formula, symmetry, theory, remark, result
monoclinic C6ON4, P2_1/c, DD-RSH-CAM, -, calculated excess of the least direct gap over the band gap by DD-RSH-CAM 0.00 eV
monoclinic Ni2ZrTe3, P2_1/m, r2SCAN+rVV10, the magnetic order is undecided, largest atomic moment 0.34 μB; magnetisation 0.06 T; size of the spin polarisation at Fermi level 44 %; lead of parallel spins over the best other order 0.0 meV per magnetic atom
ScNi4Zn, F-43m, r2SCAN+rVV10, -, volume 12.3 Å³/atom
B2C18O4F12, P21/c, r2SCAN+rVV10, -, formation energy -1.10 eV/atom